| Crystal | Space group | Case | Theory | Remark | Result | experimental value |
|---|---|---|---|---|---|---|
| cubic V6IrNi | #200 | cobalt-for-iridium substitution, 1/4 substitution | LDA | - | DOS near E_F (about ±0.4 eV) 1.102 states/eV per atom | - |
| cubic Zr3Zn3N | #227 | - | PBEsol | - | DOS near E_F (about ±0.4 eV) 0.647 states/eV per atom | - |
| cubic Pd3Sb2S2 | #199 | neutral boron in an interstitial position, 28-atom supercell, elemental reference states | vdW-DF | doubtful: it includes the strain energy of another functional's geometry | E_f 2.14 eV | - |
| Pt2SSe3 | - | neutral S vacancy (site 1 of 2) in a sheet, 36-atom cell, from the pure elements | HSE06 | - | E_f 2.06 eV | - |
| Mg2STe | R3m | - | WC | - | calculated band gap E_g 1.30 eV | - |
| tetragonal Hf2VPt(110) | #123 | film thickness 9.2 Å | r2SCAN | - | E_surf 1.65 J/m^2 | - |
| YCuSe2 | P3m1 | - | HSE06 | - | calculated band gap E_g 2.12 eV | - |
| tetragonal Zr4N3 | #139 | neutral oxygen in an interstitial position, 35-atom host supercell, N-rich regime | HSE06 | doubtful: it includes the strain energy of another functional's geometry | E_f -4.98 eV | - |
| trigonal MgScIr2Ga2(11-20) | #164 | film thickness 8.7 Å | r2SCAN | - | E_surf 1.68 J/m^2 | - |
| orthorhombic HfSc2PdCu2Zn3 | #38 | - | SevenNet-0 (machine-learned potential) | - | atomic volume 16.7 Å^3/atom | - |
| VAuNi4 | F-43m | - | PBEsol | - | atomic volume 11.8 Å^3/atom | - |
| Y2PbTe4 | C2/m | (001) surface, 13.6 Å film | HSE12+SOC | - | electron affinity (EA) 5.00 eV | - |
| hexagonal TbH3O3(0001) | - | film thickness 7.0 Å | PBEsol | - | film thickness measured between the outermost atomic centers 6.759 Å; smallest interatomic separation 0.971 Å | - |
| eta-Ti3N2(11-20) | #166 | film thickness 7.5 Å | PBEsol | - | E_surf 2.88 J/m^2 | - |
| Mg2MnPd3 | P-3m1 | neutral Pd-on-Mn antisite, 36-atom cell | mBEEF | not the ground state | DOS near E_F (about ±0.4 eV) 0.384 states/eV per atom; spin polarization near the Fermi level -12.48 %; total spin magnetic moment of the cell 23.66 μB; maximum local spin moment 4.233 μB | - |
| FeAl | Pm-3m | Sb substituting for Al, 1 in 16 | TM | - | DOS near E_F (about ±0.4 eV) 1.072 states/eV per atom; spin polarization near the Fermi level -52.24 %; total spin magnetic moment of the cell 8.027 μB; maximum local spin moment 0.863 μB | - |
| rhombohedral Ti2Ir3Sn2(11-20) | #160 | film thickness 6.6 Å | HSE06 | - | calculated band gap E_g 0.00 eV | - |
| orthorhombic Sc6Rh5Ge | #71 | neutral germanium on the rhodium site (site 3 of 3), 24-atom supercell, elemental reference states | PBEsol | - | E_f 0.59 eV | - |
| tetragonal hafnium zirconate (HfZrO4) | #109 | scandium-for-hafnium substitution, 1/4 substitution | HSE06 | - | total spin magnetic moment of the cell 1 μB | - |
| orthorhombic KAuSe | #63 | zinc-for-gold substitution, 1/8 substitution | r2SCAN+rVV10 | doubtful: a missing or small moment may come from starting with too little spin, or none | energy of substitution 1.32 eV | - |
| monoclinic Sr2Pb4Te3Se3 | #12 | - | PET-OMat-S (machine-learned potential) | - | transverse sound velocity v_t of the polycrystalline aggregate 1.769 km s⁻¹; elastic Debye temperature θ_D 181.9 K | - |
| monoclinic TaNbN | #11 | - | HSE12 | - | calculated band gap E_g 0.00 eV | - |
| trigonal HfTiSi2O8 | #143 | neutral oxygen vacancy defect (site 4 of 4), supercell of 36 atoms | r2SCAN | - | mean outward displacement of first-shell atoms from the defect site -0.283 Å; maximum host-atom displacement 0.390 Å | - |
| FrLuSe2 | - | film, in (11-20) orientation,, approximately 8 Å thick, indexed in the unit cell of the ordered structure | HSEsol | - | calculated band gap E_g 2.76 eV | - |
| Cs3Cl2Br | P-3m1 | - | r2SCAN | - | atomic volume 44.8 Å^3/atom | - |
| TaNbW2 | Fm-3m | neutral W-on-Ta antisite, 32-atom cell | r2SCAN | - | mean outward displacement of first-shell atoms from the defect site -0.025 Å; maximum host-atom displacement 0.025 Å | - |
| monoclinic gallium sesquiselenide (Ga2Se3) | #12 | atomically thin sheet, layer count 2 | r2SCAN | - | electron affinity (EA) 3.86 eV | - |
| tetragonal NbNi | #129 | - | HSE06 | - | DOS near E_F (about ±0.4 eV) 0.511 states/eV per atom; Hill-averaged shear modulus G_H 78.14 GPa; modulus of elasticity (Hill average) 208.6 GPa; elastic stiffness c11 277.2 GPa; elastic stiffness c12 189.4 GPa; elastic stiffness c13 160.1 GPa | NbNi (amorphous): Young's modulus = 130 GPa |
| tetragonal Zr2MnZn | #123 | neutral manganese on the zinc site, supercell of 32 atoms | PBEsol | - | DOS near E_F (about ±0.4 eV) 1.006 states/eV per atom | - |
| monoclinic CaSn4O9 | #5 | - | HSE06 | - | calculated band gap E_g 3.57 eV | - |
| rhombohedral FePt4(10-11) | #166 | film thickness 4.7 Å | r2SCAN | - | E_surf 1.82 J/m^2 | - |
| tetragonal MgHfNi2Bi2(110) | #122 | film thickness 4.4 Å | HISS | - | calculated min. direct gap 0.573 eV | - |